We ran DFT (PBE) on VNbTi2Ta4B8 (C2/m) (remark: doubtful: it includes the strain energy of another functional's geometry) and found that its mixing energy relative to Ta2TiVB4 and Ta2TiNbB4 in the P2/m structure is 4.968 meV/atom.